DFT results

Compound & Case & Method & Near-Fermi-level density of states (DOS, window half-width ≈ 0.4 eV) [states/eV per atom] \\
\hline
NaF2 & sheet & DFT (PBEsol) & 0.203 \\